[hybrid DFT (HSE06)] cubic yttrium oxide in Ia-3, (Hf_Y–H_i) defect complex, charge +1, spin 1/2, on the Y site with 6 O at a mean 2.28 Å, about C1 symmetry, nucleus: Hf with 6 O at 2.11 to 2.12 Å, part of the defect, 4.42 Å from the atom with the most spin (remark: this charge is never the stable one): net spin on the atom (in its Voronoi cell) = 0.001 electrons
[hybrid DFT (HSE06)] hafnon (hafnium silicate), (P_Si–Y_Hf) defect complex, charge -1, spin 1/2, about C1 symmetry, nucleus: Hf with 8 O at 2.08 to 2.28 Å, 3.45 Å from the atom with the most spin (remark: this charge is never the stable one): net spin on the atom (in its Voronoi cell) = 0.005 electrons, net d spin on the atom (in its PAW sphere) = 0.006 electrons
[hybrid DFT (HSE06)] monoclinic HfO2 in P21/c, Tc on Hf's site, charge -2, spin 1/2, about C1 symmetry, nucleus: Hf with 7 O at 2.00 to 2.25 Å, 3.28 Å from the atom with the most spin: net spin on the atom (in its Voronoi cell) = 0.000 electrons
[r2SCAN on HSE06 geometries] alpha-alumina, (Y_Al–O_i) defect complex, charge +2, spin 1, about C1 symmetry, nucleus: Y with 8 O at 2.07 to 2.96 Å, part of the defect, 4.21 Å from the atom with the most spin: net spin on the atom (in its Voronoi cell) = 0.005 electrons
[r2SCAN on HSE06 geometries] 4H-silicon carbide in P63mc, (F_C–Sc_Si) defect complex, 4H polytype, charge -1, spin 1/2, on the hexagonal site of Si and the quasi-cubic site of C, about Cs symmetry, nucleus: C with 4 Si at 1.84 to 1.90 Å, 3.55 Å from the atom with the most spin, mean of 2 alike: net spin on the atom (in its Voronoi cell) = 0.023 electrons
[DD-PBE0 on HSE06 geometries] A-lanthanum oxide, (F_O–V_O) defect complex, charge -3, spin 1, on the O site with 6 La at a mean 2.73 Å and the O site with 4 La at a mean 2.39 Å, about C1 symmetry, nucleus: La with 6 O at 2.31 to 2.72 Å and 1 F at 2.95 Å, 3.83 Å from the atom with the most spin (remark: the ground state is unsure): net spin on the atom (in its Voronoi cell) = 0.157 electrons
[r2SCAN on HSE06 geometries] alpha-quartz silica in P3221, (C_Si–S_O) defect complex, charge -1, spin 1/2, about C1 symmetry, nucleus: C with 3 O at 1.33 to 1.36 Å, part of the defect and with the most spin (remark: a lower, rearranged state exists): net spin on the atom (in its Voronoi cell) = 0.657 electrons
[DD-PBE0 on HSE06 geometries] rutile GeO2 in P42/mnm, Mo on Ge's site, charge 0, spin 1, about D2h symmetry, nucleus: Mo with 6 O at 1.97 to 1.99 Å, part of the defect and with the most spin: net spin on the atom (in its Voronoi cell) = 1.567 electrons